Simulation summary

We ran LC-ωPBE-D3(BJ)/SMD//B3LYP-D4 with no outer waters on coordination of the C₂H₃O₂⁻ anion to [Al(C₂H₃O₂)₂(H₂O)₄]⁺ in water to yield neutral [Al(C₂H₃O₂)₃(H₂O)₃] and release one H₂O (ligand, in any protonation state: acetate) (remark: the same calculation in ωB97M-V/SMD missed its lab check; the method's mean absolute error on like measurements is 8.8 log units) and found that its log10 of the complex formation constant at 25 °C is 9.6.